Simulation summary

| Compound | Space group | System | Theory | Result |
|---|---|---|---|---|
| TaNi2 | I4/mmm | at 9 GPa | GGA-PBE | product of resistivity and electron mean free path in the ab plane 12.10 10⁻¹⁶ Ω m²; product of resistivity and electron mean free path along the c direction 14.92 10⁻¹⁶ Ω m² |
| NiCuAl2 | P3m1, #156 | - | GGA-PBEsol | product of resistivity and electron mean free path in the ab plane 9.876 10⁻¹⁶ Ω m²; product of resistivity and electron mean free path along the c direction 8.837 10⁻¹⁶ Ω m² |
| ZrTe2 | P-3m1, #164 | - | PBE+D3(BJ) | product of resistivity and electron mean free path in the ab plane 22.32 10⁻¹⁶ Ω m²; product of resistivity and electron mean free path along the c direction 65.88 10⁻¹⁶ Ω m² |
| PtSb | P63/mmc, #194 | same cell size and shape as NiSb | GGA-PBE | product of resistivity and electron mean free path in the ab plane 10.49 10⁻¹⁶ Ω m²; product of resistivity and electron mean free path along the c direction 10.64 10⁻¹⁶ Ω m² |
| RhCd | P63/mmc | - | GGA-PBEsol | product of resistivity and electron mean free path in the ab plane 21.38 10⁻¹⁶ Ω m²; product of resistivity and electron mean free path along the c direction 4.225 10⁻¹⁶ Ω m² |
| NbC | P-6m2, #187 | same cell size and shape as NbN | GGA-PBE | product of resistivity and electron mean free path in the ab plane 6.576 10⁻¹⁶ Ω m²; product of resistivity and electron mean free path along the c direction 7.416 10⁻¹⁶ Ω m² |
| L10 AuCu | P4/mmm | - | GGA-PBE | product of resistivity and electron mean free path in the ab plane 8.359 10⁻¹⁶ Ω m²; product of resistivity and electron mean free path along the c direction 9.127 10⁻¹⁶ Ω m²; Poisson's ratio (Voigt–Reuss–Hill average) 0.383; longitudinal acoustic velocity (polycrystalline average) 3.616 km s⁻¹; transverse elastic wave velocity in the polycrystal 1.573 km s⁻¹; elastic Debye temperature θD 214.5 K |
| TaW2 | I4/mmm | - | GGA-PBEsol | product of resistivity and electron mean free path in the ab plane 9.241 10⁻¹⁶ Ω m²; product of resistivity and electron mean free path along the c direction 10.75 10⁻¹⁶ Ω m² |
| ZrVC2 | P4/mmm | - | GGA-PBE | product of resistivity and electron mean free path in the ab plane 12.75 10⁻¹⁶ Ω m²; product of resistivity and electron mean free path along the c direction 7.766 10⁻¹⁶ Ω m² |
| hcp Hf | P63/mmc | at 4.5 GPa | LDA | product of resistivity and electron mean free path in the ab plane 14.92 10⁻¹⁶ Ω m²; product of resistivity and electron mean free path along the c direction 10.76 10⁻¹⁶ Ω m² |
| FeRhNi2 | P3m1, #156 | - | GGA-PBE | product of resistivity and electron mean free path in the ab plane 6.134 10⁻¹⁶ Ω m²; product of resistivity and electron mean free path along the c direction 13.43 10⁻¹⁶ Ω m² |
| TiCuAl2 | P4/mmm | - | GGA-PBEsol | product of resistivity and electron mean free path in the ab plane 15.71 10⁻¹⁶ Ω m²; product of resistivity and electron mean free path along the c direction 9.868 10⁻¹⁶ Ω m² |
| α-LiBi | - | - | GGA-PBEsol | product of resistivity and electron mean free path in the ab plane 8.308 10⁻¹⁶ Ω m²; product of resistivity and electron mean free path along the c direction 14.89 10⁻¹⁶ Ω m² |
| α-Zr | P63/mmc, #194 | at 8 gigapascals | PW91 | product of resistivity and electron mean free path in the ab plane 12.53 10⁻¹⁶ Ω m²; product of resistivity and electron mean free path along the c direction 7.819 10⁻¹⁶ Ω m² |
| D022 TaAl3 | - | - | GGA-PBEsol | product of resistivity and electron mean free path in the ab plane 56.12 10⁻¹⁶ Ω m²; product of resistivity and electron mean free path along the c direction 40.45 10⁻¹⁶ Ω m² |
| Pd2CoNi | P-6m2, #187 | - | GGA-PBEsol | product of resistivity and electron mean free path in the ab plane 6.203 10⁻¹⁶ Ω m²; product of resistivity and electron mean free path along the c direction 7.794 10⁻¹⁶ Ω m² |